DFT results

The (20-21) surface of NiAs-type MnSb (space group P63/mmc) was studied in DFT-r2SCAN, where its surface energy equals 0.81 J m⁻².
Within DFT-r2SCAN, a trigonal diniobium carbide(0001) slab (space group P-3m1) is found to have a surface energy of 2.62 J m⁻².
Within DFT-r2SCAN, an orthorhombic Sc3P2S(010) slab (space group Immm) is found to have a surface energy of 0.78 J m⁻².
a trigonal Pb2Se3(01-11) slab (space group P-3m1) was studied in r2SCAN+rVV10, where its surface energy equals 0.23 J m⁻².
Within r2SCAN+U, a monoclinic nickel metavanadate(11-1) slab (space group P21/c) is found to have a surface energy of 0.64 J m⁻².
Within r2SCAN+rVV10, a cubic CdIn2Se2S2(311) slab (space group F-43m) is found to have a surface energy of 0.57 J m⁻².
Within DFT-r2SCAN, the (110) surface of Mo3Os2C (space group P4132) is found to have a surface energy of 2.88 J m⁻².
a cubic TiVTc2(311) slab (space group Fm-3m) was studied in DFT-r2SCAN, where its surface energy equals 3.20 J m⁻².
a cubic CaIn5O8(111) slab (space group F-43m) was studied in DFT-r2SCAN, where its surface energy equals 0.80 J m⁻².
an orthorhombic Ho2Pt2Cd3(111) slab (space group Cmmm) was studied in DFT-r2SCAN, where its surface energy equals 0.88 J m⁻².
Within DFT-r2SCAN, a rhombohedral Li2Sr2Mg15(0001) slab (space group R-3m) is found to have a surface energy of 0.71 J m⁻².
Within DFT-r2SCAN, the (110) surface of TiSnO4 (space group P-421m) is found to have a surface energy of 0.86 J m⁻².
a rhombohedral Cd5Te4S(11-20) slab (space group R3m) was studied in r2SCAN+rVV10, where its surface energy equals 0.35 J m⁻².
Within DFT-r2SCAN, an orthorhombic Zn3Ti2O7(010) slab (space group Cmc21) is found to have a surface energy of 1.05 J m⁻².
an orthorhombic yttrium fluoride(010) slab was studied in DFT-r2SCAN, where its surface energy equals 0.65 J m⁻².
a monoclinic Zr4Cu2In5(10-3) slab (space group P2/m) was studied in DFT-r2SCAN, where its surface energy equals 1.34 J m⁻².
Within DFT-r2SCAN, a monoclinic Ni5Ru2(010) slab (space group C2/c) is found to have a surface energy of 2.33 J m⁻².
The (101) surface of CrCo3As4 (space group Pm) was studied in DFT-r2SCAN, where its surface energy equals 1.13 J m⁻².
an orthorhombic CsDyZnTe3(130) slab (space group Cmcm) was studied in r2SCAN+rVV10, where its surface energy equals 0.36 J m⁻².
Within DFT-r2SCAN, the (01-12) surface of Cr5Se6S2 (space group P-3m1) is found to have a surface energy of 0.62 J m⁻².
The (001) surface of Ag2Al2SeS3 (space group C2) was studied in DFT-r2SCAN, where its surface energy equals 0.48 J m⁻².
a vanadium aluminum carbide MAX phase(0001) slab was studied in DFT-r2SCAN, where its surface energy equals 2.50 J m⁻².
a monoclinic SrYScTe4(110) slab (space group P2/m) was studied in DFT-r2SCAN, where its surface energy equals 0.42 J m⁻².
Within DFT-r2SCAN, the (210) surface of Rb6MgCl8 (space group Fm-3m) is found to have a surface energy of 0.19 J m⁻².